Calculated properties

Q: What does DD-RSH-CAM give for substitutional nickel on the germanium site in tetragonal germanium oxide?
A: The minimum Ni–O interatomic distance in charge state -2 is 2.00 Å and the distance of the Ni atom from the lattice site, charge -2 is 0.00 Å.

Task: estimate the r2SCAN meta-GGA result for a nickel interstitial in magnesium aluminium oxide spinel.
Answer: minimum Ni–O interatomic distance in charge state +4 1.87 Å, minimum Ni–O interatomic distance in charge state +3 1.87 Å, minimum Ni–O interatomic distance in charge state +2 1.92 Å, minimum Ni–O interatomic distance in charge state +1 1.84 Å, minimum Ni–O interatomic distance in charge state 0 1.83 Å and minimum Ni–O interatomic distance in charge state -2 1.98 Å